Computed values

Within PBEsol, Ga1 In1 N3 Sc1 in Pm (remark: doubtful: the cell and its end members may not have kept one structure) is found to have an energy of mixing from Sc2InN3 and Ga2InN3 in the P21/m structure of 53.63 meV/atom.

Within PBE, the Se_Br defect in lithium bromide in I4/mmm (+2% biaxial strain in the (001) plane, 1/16 doping) is found to have a net spin moment of the cell of 1 μB and a largest spin moment on one atom of 0.316 μB.

Within PBE, Ag4 Au1 Sr1 in P-6m2 is found to have a volume of 22 Å³ per atom.

Within PBEsol, the neutral Cu_i defect in copper in I4/mmm (-0.8% biaxial (001) strain, 27-atom supercell, elemental reference states) (remark: doubtful: it includes the strain energy of another functional's geometry) is found to have a formation energy of 3.8 eV.

La6 Lu1 O12 Y1 in R-3 was studied in revTPSS (remark: doubtful: it includes the strain energy of another functional's geometry), where its formation energy equals -3.5 eV per atom.

Within vdW-DF-cx, the neutral Al_Si defect (site 1 of 2) in kyanite (Al2SiO5) in P-1 (supercell of 32 atoms) is found to have a computed widest gap near the Fermi level of 5.685 eV and a computed gap between filled and empty levels of 0.000 eV. In the lab, undoped Al2SiO5 (kyanite, P-1) shows a band gap of 9.4 eV (300 K, normal-incidence specular reflectance).

A sheet of TiPtSe2Te2 in Pm (1 layer) was studied in rev-vdW-DF2, where its density of states within about 0.2 eV of the Fermi level equals 0.349 states/eV per atom.

A neutral As vacancy (next to 2 As, 1 Cd and 1 Zn) in Zn3CdAs8 in C222 (24-atom cell, from the pure elements) was studied in PBE+D3(BJ) (remark: doubtful: it includes the strain energy of another functional's geometry), where its formation energy equals 1.5 eV.

Within rSCAN, the scheelite-type barium tungstate (001) surface (12.9 Å thick) (remark: doubtful: it includes the strain energy of another functional's geometry) is found to have a surface energy of 0.4 J/m².

The neutral V_Ga defect (site 2 of 2) in gallium(II) selenide in P-6m2 (Se-rich chemical potentials, 32 atoms per supercell, biaxial ε∥ = -0.75% in (0001)) was studied in PET-OMat-S+D3(BJ) (machine-learned potential), where its formation energy equals 1.2 eV.

Within vdW-DF-cx, WCu in P4/mmm is found to have a density of states within about 0.4 eV of the Fermi level of 0.712 states/eV per atom.

Within PET-MAD-S 1.6 (machine-learned potential), Se1 Te4 Zn5 in R3m is found to have a shear modulus (Hill average) of 24.85 GPa, a Young's modulus (Hill average) of 63.74 GPa, an elastic constant C11 of 86.75 GPa, an elastic constant C12 of 31.53 GPa, an elastic constant C13 of 27.42 GPa and an elastic constant C33 of 93.87 GPa.

Within PET-MAD-S 1.6 (machine-learned potential), the F1 Ta1 V1 (010) surface in Cm (7.6 Å thick) is found to have a surface energy of 1.9 J/m².

Within PBE, a neutral C vacancy in HfTiC2 in R-3m (28-atom cell) is found to have a density of states within about 0.4 eV of the Fermi level of 0.206 states/eV per atom.

Within HSE06, the (110) surface of GeSe2 in I-42d (12.8 Å film) is found to have a computed smallest direct gap of 2.395 eV. In the lab, bulk GeSe2 (P21/c) shows a band gap of 2.5 eV (crystalline).

The (010) surface of M'-LuTaO4 in P2/c (16.2 Å film) was studied in PBEsol, where its electron affinity equals 3.7 eV.

Within r2SCAN, the Sr_K defect in bütschliite K2CaC2O6 (25% Sr doping) is found to have a net spin moment of the cell of 1 μB and a largest spin moment on one atom of 0.178 μB.

Within PBE+rVV10L, the (010) surface of WMoGe2Si2 in Amm2 (9.3 Å film) (remark: doubtful: it includes the strain energy of another functional's geometry) is found to have a surface energy of 2.2 J/m².

Within HSE06, the P_S defect in S1 Se3 Sn2 in P2/m (substituted fraction x = 1/4) is found to have a computed widest gap near the Fermi level of 0.362 eV, a computed gap between filled and empty levels of 0.362 eV, a net spin moment of the cell of 1 μB and a largest spin moment on one atom of 0.302 μB.

Nb4Co4SnPb3 in P-43m was studied in PBEsol, where its bulk modulus equals 164 GPa.

Within HSE03, the gamma-tellurium dioxide (010) surface in P2_12_12_1 (7.7 Å thick) is found to have an ionization energy of 6.6 eV.

The (100) surface of Cs2S3 in Cmc21 (11.4 Å film) was studied in r2SCAN, where its mean distance to the nearest neighbour equals 2.623 Å, its distance between the film's outermost nuclei equals 10.84 Å and its shortest distance between two atoms equals 2.059 Å.

the WC-type molybdenum phosphide (11-20) surface (6.4 Å thick) was studied in LDA, where its density of states within about 0.2 eV of the Fermi level equals 0.796 states/eV per atom.

O substituting for N in ZrMoN2 in P-6m2 (1 in 18) was studied in PBE, where its density of states within about 0.4 eV of the Fermi level equals 0.526 states/eV per atom.

Within r2SCAN, Al1 Ga1 Lu6 O12 in R-3 is found to have a volume of 13 Å³ per atom.

Within PBE, a thin (11-20)-oriented layer of Co1 Cu1 (thickness ≈ 7 Å) is found to have a magnetic moment of 0.8 μB per atom.

the FeB-type titanium monosilicide (001) surface in Pnma (10.0 Å thick) was studied in PBEsol (remark: doubtful: it includes the strain energy of another functional's geometry), where its surface energy equals 2.7 J/m².

Within PBEsol, As1 In3 Sb2 in P3m1 is found to have a volume of 32 Å³ per atom.

Within PBE, Ga1 In1 N1 Sb1 in R3m is found to have a density of states within about 0.2 eV of the Fermi level of 0.205 states/eV per atom.

Within PBE, the neutral V_In defect (next to 4 As) in As3 In4 P1 in Amm2 (supercell of 32 atoms) is found to have a computed gap between filled and empty levels of 0.000 eV.

Within LDA, an atomically thin sheet of Mo1 S1 Se3 W1 in Pmn2_1 (2 monolayers) (remark: doubtful) is found to have an ionization energy of 5.0 eV.

A (11-20) film of MgZnSe2 (about 10 Å thick, with Te for the outermost Se) was studied in PBEsol, where its ionization energy equals 5.7 eV.